DFT results

- Mo8Ta (I4/mmm, #139), at 3 GPa: r²SCAN cell volume per atom 15.7 A^3/atom
- Ga2InMn2 (Cmmm, #65): HSE06 (remark: not the ground state; doubtful: it relaxed to a cell whose proportions differ from the given one's by over 8%) net spin moment 1.64 Bohr magnetons per atom